Simulation summary

| crystal | symmetry | system | observed | theory | remark | result |
|---|---|---|---|---|---|---|
| Rb2RuCl5Br | I4mm | - | - | GGA-PBEsol | - | density of states N(E) averaged over approximately EF ± 0.2 eV 0.644 states/eV per atom; spin polarization ratio near the Fermi energy -99.93 %; arithmetic mean of the Voigt and Reuss shear moduli 7.04 GPa; Hill-averaged Young's modulus 18.09 GPa; stiffness matrix element C11 24.67 GPa; stiffness matrix element C12 7.02 GPa |
| C₅HfTa₃W (110) | I4mm, No. 107 | 4.5 Å thin film | - | r²SCAN | - | average nearest-neighbor distance 2.144 Å; vertical distance between the film's topmost and bottommost nuclei 2.280 Å; shortest interatomic distance d_min 2.071 Å |
| AlMgPt₂ (100) | I4/mmm, No. 139 | 8.2 Å thin film | - | HSE03+SOC | - | density of states N(E) averaged over approximately EF ± 0.2 eV 0.328 states/eV per atom |
| AlCu₂ (10-10) | P-3m1, No. 164 | 10.7 Å thin film | - | HISS | - | workfunction 4.5 eV |
| BaSSe | Cmcm, No. 63 | atomically thin sheet, 2 ML | - | optB86b-vdW | - | conduction band minimum below the vacuum level 3.5 eV |
| Ag₃Al₆TaTi₂ | I4mm, No. 107 | neutral point defect Ti_Ta, 48-atom cell, chemical potentials of the pure elements | - | HSE | doubtful: it includes the strain energy of another functional's geometry | defect formation energy -0.2 eV |
| BiInSn₃ (010) | P2₁/m, No. 11 | 8.0 Å thin film | - | MS-PBEl | doubtful: it includes the strain energy of another functional's geometry | E_surf 0.3 J m⁻² |
| Ag₆BaSr₂ (10-10) | P6/mmm, No. 191 | 21.4 Å thin film | - | HISS | - | density of states N(E) averaged over approximately EF ± 0.2 eV 0.325 states/eV per atom |
| Mg3YZn3 | P63/m | (0001) surface, 9.1 Å film | - | N12-SX | doubtful | density of states N(E) averaged over approximately EF ± 0.2 eV 0.454 states/eV per atom |
| barium disilicide | P6/mmm, No. 191 | - | - | HISS | - | density of states N(E) averaged over approximately EF ± 0.4 eV 0.448 states/eV per atom |
| Ta₄Ti | R-3m, No. 166 | point defect Hf_Ti, 1 of 7 replaced | - | r²SCAN | - | density of states N(E) averaged over approximately EF ± 0.4 eV 1.412 states/eV per atom |
| PdSn | P63/mmc | (11-20) surface, 8.1 Å film | - | r2SCAN+SOC | - | workfunction 4.4 eV |
| AgBiCa | Cmc2₁, No. 36 | - | - | r2SCANh | - | computed band gap Eg 0.3 eV |
| Heusler GaHfNi₂ (110) | - | 4.2 Å thin film | - | AM05 | - | density of states N(E) averaged over approximately EF ± 0.2 eV 0.900 states/eV per atom |
| BiLi₉Sb₂ (001) | Immm, No. 71 | 6.9 Å thin film | - | GGA-PBEsol | - | valence band maximum below the vacuum level 4.0 eV |
| L12 Cu₃Pd | Pm-3m, No. 221 | - | - | r2SCAN-L | - | density of states N(E) averaged over approximately EF ± 0.4 eV 0.368 states/eV per atom |
| Ca₂MoO₅ (100) | C2, No. 5 | 12.9 Å thin film | - | MGGAC | - | valence band maximum below the vacuum level 5.7 eV |
| layered hexagonal MgMoN₂ | - | point defect Na_Mo, 1 of 8 replaced | - | r²SCAN | - | substitutional energy 6.3 eV |
| Al2SiSe | I-42d | (110) surface, 10.1 Å film | - | HSE | - | valence band maximum below the vacuum level 5.5 eV |
| monoclinic aluminium niobate | - | - | - | BEEF-vdW | - | computed largest eigenvalue gap in the neighborhood of the Fermi level 3.725 eV; computed highest occupied to lowest unoccupied eigenvalue gap 3.725 eV |
| CN₂O₂Y₂ (11-20) | P-3m1, No. 164 | 7.4 Å thin film | - | r2SCAN+rVV10 | - | E_surf 1.2 J m⁻² |
| GeHfNb₃Si₂V₂ | Amm2, No. 38 | - | - | SevenNet-l3i5 (machine-learned potential) | - | ΔHf -0.5 eV per atom |
| CaLa2Ag6 | P6/mmm | neutral Ag interstitial, 27-atom cell, from the pure elements | - | PET-MAD-S 1.6 (machine-learned potential) | - | defect formation energy 0.4 eV |
| CaI₄Tl₂ (100) | C2/m, No. 12 | 13.0 Å thin film | - | TM | doubtful: the cells may differ in a second way, such as a distortion that only some of them made, so their differences needn't come from the stated change | computed band gap Eg 2.9 eV |
| In2O3 | R-3 | (11-20) surface, 11.1 Å film | In2O3 (Ia-3): electron affinity = 4.5 eV | TM | - | conduction band minimum below the vacuum level 5.6 eV |
| WAl5 | P6322 | Mo substituting for W, 1 in 6 | - | HSE | - | substitutional energy -0.5 eV |
| Li2WF6 | P-31m | neutral W-on-Li antisite, 27-atom cell | - | LDA | - | density of states N(E) averaged over approximately EF ± 0.4 eV 0.790 states/eV per atom |
| GePdPtSi₃V₆ | Pm, No. 6 | - | - | r²SCAN | - | average nearest-neighbor distance around Si (CN = 10) 2.599 Å; average nearest-neighbor distance around Ge (CN = 10) 2.633 Å |
| AcScTeO6 | P312 | - | - | GGA-PBEsol | without LO-TO splitting | ω_max(Γ) 674 cm⁻¹ |
| AgHfSc (001) | Pnma, No. 62 | 12.0 Å thin film | - | r²SCAN | - | density of states N(E) averaged over approximately EF ± 0.2 eV 1.503 states/eV per atom |
| ordered Y₃Sc₀.₅Ga₀.₅N₄ | R-3m, No. 166 | neutral point defect V_Y (site 2 of 3), 48-atom simulation cell | - | vdW-DF2 | doubtful: the moment doesn't fit the electron count, so bands are partly filled on this k-mesh | total spin magnetic moment of the cell 2.253 Bohr magnetons; highest spin moment of any atom 0.301 Bohr magnetons |
| Ba₂O₄Ta | I4/mmm, No. 139 | - | - | HISS | - | computed band gap Eg 0.0 eV |